DFT results

Task: estimate the PET-OMat-S (machine-learned potential) result for MgZrRuAg (space group P4mm).
Answer: compression modulus 89 GPa

Q: What does r²SCAN+D3(BJ)-ATM give for tetragonal LaSbO4 (space group I41/a)?
A: The static relative permittivity is 18.5.